With MACE-MPA-0 (machine-learned potential), we obtain for Y3InAs2Br6 (No. 69) (remark: doubtful: the cell and its end members may not have kept one structure) an energy of mixing ΔE_mix (reference states: Y2AsBr3 and In2AsBr3, both in space group P4/mmm) of -13.72 meV per atom.

Calculations on YInAsBr3 (No. 47) with rSCAN (remark: doubtful: it includes the strain energy of another functional's geometry) yield an energy of mixing ΔE_mix (reference states: Y2AsBr3 and In2AsBr3, both in space group P4/mmm) of -10.95 meV per atom.